grain-boundary Br in bcc Mo, S3 (112)[11̄0] symmetric tilt boundary, solute on the Mo site 1.4 Å away from the interface plane, boundary area of 0.73 nm² per solute atom by DFT-r2SCAN (remark: this method missed its lab check) => impurity segregation energy with respect to the substitutional position in bulk Mo (negative = attractive) -0.56 eV